Simulation summary

rock-salt HfC (Fm-3m)
functional: DFT (r2SCAN)
net magnetization: 0.00 Bohr magnetons per atom

Zr3P (P42/n)
functional: DFT (r2SCAN)
net magnetization: 0.00 Bohr magnetons per atom

monoclinic GaN3TiZn (Cc, monoclinic)
functional: DFT (r2SCAN)
net magnetization: 0.00 Bohr magnetons per atom

hexagonal C4VW3 (P6_3/mmc, hexagonal)
functional: DFT (r2SCAN)
remark: the magnetic order is undecided
net magnetization: 0.09 Bohr magnetons per atom

TiVWB6 (P-6m2)
functional: DFT (r2SCAN)
net magnetization: 0.00 Bohr magnetons per atom

cubic Co3CuSi8 (Pm-3m, cubic)
functional: DFT (r2SCAN)
net magnetization: 0.00 Bohr magnetons per atom

titanium(IV) oxide(B)
functional: DFT (r2SCAN)
net magnetization: 0.00 Bohr magnetons per atom

ScTi3V4Mo4B8C4 (Amm2)
functional: DFT (PBEsol)
net magnetization: 0.00 Bohr magnetons per atom

Zr2Ta2GaB6 (Cmmm)
functional: DFT (r2SCAN)
net magnetization: 0.00 Bohr magnetons per atom

hexagonal B6GeTa2Zr2 (P-6m2, hexagonal)
functional: DFT (r2SCAN)
net magnetization: 0.00 Bohr magnetons per atom

hexagonal CuSnY (P6_3/mmc, hexagonal)
functional: r2SCAN+rVV10
net magnetization: 0.00 Bohr magnetons per atom

tetragonal CaCd2F4Sb2Sr2 (I4/mmm, tetragonal)
functional: r2SCAN+rVV10
net magnetization: 0.00 Bohr magnetons per atom

orthorhombic NTa3 (Fddd, orthorhombic)
functional: DFT (r2SCAN)
net magnetization: 0.00 Bohr magnetons per atom

hexagonal C4Ga2Ti9Zn3 (P-6m2, hexagonal)
functional: DFT (r2SCAN)
remark: the magnetic order is undecided
net magnetization: 0.07 Bohr magnetons per atom

La3Zn2Al3 (Cmcm)
functional: DFT (r2SCAN)
net magnetization: 0.00 Bohr magnetons per atom

cubic O4SiV2 (Fd-3m, cubic)
functional: DFT (r2SCAN)
net magnetization: 0.00 Bohr magnetons per atom

hexagonal GaMo2N (P6_3/mmc, hexagonal)
functional: DFT (r2SCAN)
net magnetization: 0.00 Bohr magnetons per atom

hexagonal C2HfTa (P6_3/mmc, hexagonal)
functional: DFT (r2SCAN)
net magnetization: 0.00 Bohr magnetons per atom

tetragonal Al2HgMg4Se4Te4 (I-4m2, tetragonal)
functional: r2SCAN+rVV10
net magnetization: 0.00 Bohr magnetons per atom

tetragonal Ca2CdO12Ti2ZnZr2 (P4_2, tetragonal)
functional: MS2
net magnetization: 0.00 Bohr magnetons per atom

trigonal BeGeN2 (P3m1, trigonal)
functional: r2SCAN+rVV10
net magnetization: 0.00 Bohr magnetons per atom

tetragonal AsCd2F2SbSr2 (P4mm, tetragonal)
functional: r2SCAN+rVV10
net magnetization: 0.00 Bohr magnetons per atom

Mg2TiO4 (Cmmm)
functional: DFT (r2SCAN)
net magnetization: 0.00 Bohr magnetons per atom

Cd3Zn13O2S14 (P-4m2)
functional: DFT (r2SCAN)
net magnetization: 0.00 Bohr magnetons per atom

cubic Hf4Os3Zn (Im-3m, cubic)
functional: DFT (r2SCAN)
net magnetization: 0.00 Bohr magnetons per atom

orthorhombic strontium hafnium oxide (Pnma, orthorhombic)
functional: DFT (r2SCAN)
net magnetization: 0.00 Bohr magnetons per atom

hexagonal BHf2In (P6_3/mmc, hexagonal)
functional: DFT (r2SCAN)
net magnetization: 0.00 Bohr magnetons per atom

tetragonal OSc3Zr (P4/mmm, tetragonal)
functional: DFT (r2SCAN)
net magnetization: 0.00 Bohr magnetons per atom

tetragonal CaCu2O4 (I4_1/a, tetragonal)
functional: DFT (PBEsol)
net magnetization: 0.00 Bohr magnetons per atom

rhombohedral BrLa2N (R-3m, rhombohedral)
functional: r2SCAN+rVV10
net magnetization: 0.00 Bohr magnetons per atom

chalcopyrite CaGeN2
functional: DFT (r2SCAN)
net magnetization: 0.00 Bohr magnetons per atom

monoclinic AlO9V3 (C2/c, monoclinic)
functional: DFT (r2SCAN)
net magnetization: 0.00 Bohr magnetons per atom